Computed values

Cs4Re6Se13 in C2/c
functional: r2SCAN+rVV10
mean Bader basin volume V_Bader of Cs: 37.2 Å³
mean Bader basin volume V_Bader of Re: 14.4 Å³
mean Bader basin volume V_Bader of Se: 31.1 Å³

Sc3AgC in Pm-3m
functional: r2SCAN meta-GGA
mean Bader basin volume V_Bader of Sc: 12.1 Å³
mean Bader basin volume V_Bader of Ag: 37.5 Å³
mean Bader basin volume V_Bader of C: 18.1 Å³